At the r2SCAN meta-GGA level, AlMoNbTi (space group P4mm, No. 99) shows a bulk modulus of 162 GPa.
According to r²SCAN+rVV10, C11H16ClN5O2 (space group Cc, No. 9) has a field gradient Vzz (Cl) of 33.5 ×10²¹ V/m², a field gradient's asymmetry (Cl) of 0.22, a quadrupole coupling size (Cl) of 66.1 MHz and a highest NQR line (Cl) of 33.3 MHz.
At the r²SCAN+rVV10 level, HfTl2Cl2F4 (space group C2/m, No. 12) shows a mean Bader basin volume (Tl) of 28.4 Å³, a mean Bader basin volume (Hf) of 10.3 Å³, a mean Bader basin volume (Cl) of 28.4 Å³ and a mean Bader basin volume (F) of 15.8 Å³.
At the HSE06 hybrid DFT level, In5GaS6 (space group P21/m) shows a calculated least direct gap of 1.64 eV and a calculated band gap with spin-orbit coupling of 1.61 eV.
According to r2SCAN meta-GGA, Pt2Pd3Sc4 (space group C2/m, No. 12) has a colour CIELAB (L*) of 72, a colour CIELAB (a*) of 2, a colour CIELAB (b*) of 8 and a colour CIELAB (C*) of 9.
At the r2SCAN meta-GGA level, InMgGe (space group P-62m, No. 189) shows an elastic constant (C11) of 82.1 GPa, an elastic constant (C12) of 52.1 GPa, an elastic constant (C13) of 34.5 GPa, an elastic constant (C33) of 86.9 GPa and an elastic constant (C44) of 18.1 GPa.
According to r2SCAN meta-GGA, Au6MgGe (space group P4/mmm, No. 123) has a mean interband ε2 from 800 to 2500 nm of 61.
According to r²SCAN+rVV10 shifted to the HSE06 gap, PtK2Te2 (space group Immm, No. 71) has a refractive index at 589 nm (along a) of 3.55, a refractive index at 589 nm (along b) of 3.06 and a refractive index at 589 nm (along c) of 2.20.